* Na₂H₂Ni₃P₂O₁₀ (P1̄): GAM calculated largest spacing between adjacent energy levels near the Fermi level 0.727 eV, calculated energy of the lowest unoccupied state relative to the highest occupied state 0.727 eV
* ZrHf₂S₃Se₃ (R3), molybdenum substituting for zirconium, 1 in 4: r2SCAN+rVV10 total magnetization of the cell 2 μ_B, maximum site-projected spin moment 1.630 μ_B
* Fe₃Co₅Pd₂ intermetallic (P3m1), copper substituting for iron (site 2 of 3), 16.7% Cu: HSE density of states within about 0.4 eV of the Fermi energy 0.373 states/eV per atom, spin polarisation in the vicinity of the Fermi level -39.15 %, total magnetization of the cell 36.47 μ_B, maximum site-projected spin moment 3.292 μ_B
* Heusler GaNi₂Ti(110) surface (Fm3̄m), 4.1 Å film: GGA-PBEsol workfunction 4.39 eV
* ordered MgSe₀.₅Te₀.₅(110) surface (I4̄2d), 8.8 Å film: HISS ionization potential 6.76 eV
* Au3Ag5In4 (P3m1), neutral In-on-Ag antisite (next to 12 Ag), 48-atom cell: r2SCAN+SOC density of states within about 0.4 eV of the Fermi energy 0.307 states/eV per atom
* ordered AlP₀.₄As₀.₂Sb₀.₄ (R3m): MACE-MPA-0 (machine-learned potential) c44 28.20 GPa, Hill-averaged Poisson ratio 0.316, calculated Vickers hardness (empirical relation) 4.571 GPa, vL (polycrystal) 5.668 km/s, transverse sound velocity vt of the polycrystalline aggregate 2.940 km/s, elastic-constant Debye temperature TD 337.6 K
* Ta5Pd (Cmmm), (100) surface, 6.9 Å film: GGA-PBEsol E_surf 2.54 J/m²